When the reaction Ge-H* + MoF6 → Ge-F* + MoHF5 on H/Si$_{0.5}$Ge$_{0.5}$(100)-(2×1) (two H per dimer, one on each atom) (1.22 nm² cell) is calculated with r2SCAN+rVV10 (remark: this method missed its lab check on barriers; a higher saddle may lie on the way; an electron probably moves on adsorption; one random arrangement of the alloy; the path was followed in a higher electronic state), the barrier height measured from the adsorbed state is 0.96 eV.
When the reaction Mo(cht)(CO)2* + H2 → Mo(cht)(CO)2(H2) (which leaves the surface) on Mo(cht)(CO)$_3$-dosed a-HfO$_2$, 6.7 OH/nm², i.e. Mo(cht)(CO)$_3$ → Mo(cht)(CO)$_2$* + CO (1.19 nm² cell, gas at 10 Pa) is calculated with transition-state theory on rev-vdW-DF2//r2SCAN+rVV10 (remark: not checked against measurements; one patch of a glass that a learned potential made; the precursor's own reaction is doubtful; the reference surface relaxed to a lower form; the surface rearranged as it relaxed), the Arrhenius-form activation energy for release of the gaseous product from the surface at 250 °C is 0.71 eV and the log10[k$_{des}$(product) (s⁻¹)] at 250 °C is 10.9.